Simulation summary

HSE06 hybrid DFT gives ordered In₀.₅Al₀.₅P (Cm, #8) a calculated widest gap near the Fermi level of 2.209 eV and a calculated gap between filled and empty levels of 2.209 eV. As measured, In0.5Al0.5P (alloy, F-43m) has a smallest direct gap of 2.61 eV (film, 6e+17 carriers per cm³, p-type cladding layer in laser structure, photoreflectance).

HSE06 hybrid DFT gives V(S)⁰ (site 2 of 3) in Cd₂Pb₂S₃Te (P1, #1) (32-atom supercell) (remark: doubtful) a calculated widest gap near the Fermi level of 0.554 eV.

r2SCAN meta-GGA gives S(O) (next to 2 Ni and 1 Te) in NiTeO₄ (P2₁/c, #14) (site fraction 1/24) a calculated widest gap near the Fermi level of 0.499 eV and a calculated gap between filled and empty levels of 0.499 eV.

HSE06 hybrid DFT predicts that V(O)⁰ (3-fold site) in Al₂FeBiO₆ (R3, #146) (40-atom supercell) (remark: not the ground state; doubtful: a label or description may not fit the structure that was computed) has a calculated widest gap near the Fermi level of 1.125 eV, a calculated gap between filled and empty levels of 0.446 eV, a net spin moment of the cell of 18 μB and a largest spin moment on one atom of 4.155 μB.